Simulation summary

rhodium vanadate in P-42$_{1}$m, spin-restricted / r2SCAN+U / calculated smallest direct band-gap energy E$_{g}$,dir: 0.56 eV
Na$_{2}$MnO$_{2}$ in Immm / r2SCAN meta-GGA / calculated smallest direct band-gap energy E$_{g}$,dir: 1.38 eV